Computed values

| Formula | Symmetry | Case | Method | Remark | Result |
|---|---|---|---|---|---|
| HfF4(100) surface | - | reaction HfBr3* + F* → Hf vacancy + HfFBr3(g) at a top Hf atom (originally bonded to 6 F), lateral cell area of 1.52 nm² | rev-vdW-DF2//r2SCAN+rVV10 | not checked against measurements; a state may be metastable | desorption energy of the etching product 1.94 eV |
| 4H-CSi | No. 186 | C interstitial, 4H polytype, charge 0, spin 1, about Cs symmetry, nucleus: Si with 4 C at 1.78 to 1.89 Å, 2.64 Å from the atom with the most spin | DFT-HSE06 | the isotropic part lacks core polarization | ²⁹Si Fermi contact term -52.0 MHz; axial spin-dipolar term b of the ²⁹Si A-tensor (A∥ = a_iso + 2b) -4.75 MHz |
| uncharged aqueous species [NbO(C6H5O2)(OH)2(H2O)] | - | octahedral, singlet, ligand bound by 1 phenolic O and 1 phenolic OH, protonated at coordinated phenolic O; ligand, in any protonation state: catecholate | B3LYP-D4/C-PCM with 12 explicit outer waters | - | mean bond length from Nb to the ligand's phenolic O 2.035 Å; mean bond length from Nb to the ligand's phenolic OH 2.388 Å; average Nb–O(oxo) bond length 1.757 Å; mean Nb–O(hydroxo) distance 1.938 Å; d_avg(Nb–OH₂) 2.250 Å; hydrogen-bond number NHB (donor: solute, acceptor: outer waters) 5 |
| dissociative electron ionisation of isolated AlH(NH3) (products: AlH, NH3⁺, 2 e⁻) | - | - | PBE0-D3(BJ)//ωB97X-D3(BJ) | not checked against measurements | reaction threshold energy from thermochemistry at 0 K 10.60 eV |